Simulation summary

compound	case	theory	av. Hf–F bond distance [Å]	average hafnium–water bond length [Å]	nHB donated to outer-shell waters	number of hydrogen bonds donated to the solute by outer-shell water molecules
aqueous [HfF4(H2O)4]	dodecahedral, singlet	B3LYP-D4/C-PCM with 12 explicit outer waters	2.048	2.340	5	6